Computed values

Crystal & Space group & Functional & Result \\
\hline
C1 Ge2 Mn6 N1 & P-4m2 & r2SCAN & electron occupation of the 3d subshell per manganese atom 5.5; centre of gravity of the occupied Mn 3d states with respect to the Fermi energy -3.23 eV; electron occupation of the 4s subshell per germanium atom 1.6; centre of gravity of the occupied Ge 4s states with respect to the Fermi energy -9.23 eV; electron occupation of the 4p subshell per germanium atom 3.4; centre of gravity of the occupied Ge 4p states with respect to the Fermi energy -3.59 eV \\
intermetallic Ba5Mg2Zn & Pbam & r2SCAN & net spin moment 0.00 μ_B/atom \\